{"formula": "BaOsF6", "sg": "R-3m, rhombohedral", "case": "lead-for-barium substitution (PbBa), on 1 of 4 sublattice sites", "xc": "HSE06", "remark": "doubtful", "computed largest energy gap near the Fermi level [eV]": 2.168}
{"formula": "Ba2CuF6", "sg": "Cmce, orthorhombic", "case": "neutral fluorine-site vacancy (VF) (3-fold site), 36-site supercell, all Δμ = 0 relative to the elemental phases", "xc": "PBEsol", "defect formation energy [eV]": 3.18}